{"compound": "Na₄Y₃UTe₈", "space_group": "R-3m, #166", "method": "r²SCAN+rVV10", "absolute value of the spin moment μS at the U site (SOC included) [μB]": 2.65}
{"compound": "Ba₂Pd₅Bi₃", "space_group": "Ibam, #72", "method": "r²SCAN+rVV10", "partial DOS of Ba 5d states at EF per eV and Ba atom": 0.56, "partial DOS of Pd 4d states at EF per eV and Pd atom": 0.41, "partial DOS of Bi 6s states at EF per eV and Bi atom": 0.044, "partial DOS of Bi 6p states at EF per eV and Bi atom": 0.86}
{"compound": "Sr₂Mg₄InGe₃", "space_group": "P-4m2, #115", "method": "r2SCAN meta-GGA", "CIELAB lightness": 71, "a* value": -1, "CIELAB yellow-blue coordinate b*": -8, "chroma in the CIE L*a*b* colour space": 8}
{"compound": "YScMn2Si2", "space_group": "P4mm", "method": "r2SCAN meta-GGA", "Mn-site Vzz [×10²¹ V/m²]": 0.58, "Mn quadrupolar asymmetry parameter ηQ": 0.80, "absolute value of eQV_zz/h at the manganese nucleus [MHz]": 4.67, "max. NQR freq. (Mn) [MHz]": 1.28}
{"compound": "perovskite thulium nickelate", "space_group": "Pnma, #62", "method": "r²SCAN+U", "formation energy [eV atom⁻¹]": -2.57}
{"compound": "LiAtO3", "space_group": "P63", "method": "r2SCAN meta-GGA", "astatine 6p occupation number per atom": 2.0, "astatine 6p band centre (filled states only, valence band top at zero) [eV]": -4.95, "oxygen 2p occupation number per atom": 5.0, "oxygen 2p band centre (filled states only, valence band top at zero) [eV]": -2.16}
{"compound": "Hf₄ZnC₂Bi", "space_group": "P-6m2, #187", "method": "r2SCAN meta-GGA", "real part of the relative permittivity at 633 nm": -6.9, "absorptive part ε2 of the complex permittivity for 633 nm light": 16}
{"compound": "MgGa₆Al₅", "space_group": "C2/m, #12", "method": "r2SCAN meta-GGA", "imaginary part of the dielectric constant due to interband transitions at 3 eV": 5.7, "imaginary part of the dielectric constant due to interband transitions at 5 eV": 1.1}
{"compound": "NaB₁₃C₂", "space_group": "Imma, #74", "method": "r2SCAN meta-GGA", "m*_DOS (electrons) [m_e]": 2.7, "effective density of states for electrons at T = 300 K [cm⁻³]": 1.1e+20, "energy separation between the two lowest conduction bands [eV]": 0.08, "mh* [m_e]": 1.2, "hole DOS mass mdh [m_e]": 1.6, "Nv at 300 K [cm⁻³]": 5e+19}
{"compound": "C₆H₈O₄", "space_group": "P-1, #2", "method": "r²SCAN + SOC", "r2SCAN gap with SOC [eV]": 3.43}
{"compound": "La3FeC4", "space_group": "C2/m", "method": "r2SCAN meta-GGA", "average Bader volume per La atom [Å³]": 22.1, "average Bader volume per Fe atom [Å³]": 16.3, "average Bader volume per C atom [Å³]": 14.0}
{"compound": "Ce₆IrBr₁₀", "space_group": "P-1, #2", "method": "r²SCAN+U", "average Ce Bader charge [e]": 1.67, "average Ir Bader charge [e]": -2.66, "average Br Bader charge [e]": -0.74}